DFT results

Ti6HfNb2In3 (Cmmm) was studied in r2SCAN, where its D(E) averaged from about 0.4 eV below to about 0.4 eV above E_F equals 1.089 states/eV per atom. Experiment gives unstrained ZnAl2Se4 (I-4) a band gap of 3.5 eV (single crystal, 298 K). Within PBEsol+D3(BJ), ZnAl2Se4 (I-42m) (under biaxial strain of +2% in the (110) plane, other dimensions fixed) is found to have a calculated energy band gap of 1.74 eV. ScZrN (P-6m2) was studied in MS1, where its D(E) averaged from about 0.2 eV below to about 0.2 eV above E_F equals 0.369 states/eV per atom. HfTiNi2W2 (Imm2) was studied in HSE03 (remark: without LO-TO splitting), where its top zone-centre optical mode equals 302 1/cm. BaScZn2Ge2 (P-3m1) was studied in PBEsol (remark: doubtful), where its c-axis unscreened plasma energy equals 2.189 eV and its bulk resistivity × MFP, c direction equals 41.90 10⁻¹⁶ Ω m². In experiments on Al2Cu (θ, body-centred tetragonal, I4/mcm), the resistivity is 7 μΩ cm (293 K). Within r2SCAN, Al2Cu (C2/c) is found to have a resistivity ρ at 300 K of 5.5 μΩ-cm. Within PET-MAD-S 1.6 (machine-learned potential), Ga2Al5P4Bi3 (R3m) is found to have a compression modulus of 59 GPa. Within PBEsol, Rh3Al5 (P-6m2) is found to have an atomic volume of 14.5 A^3/atom.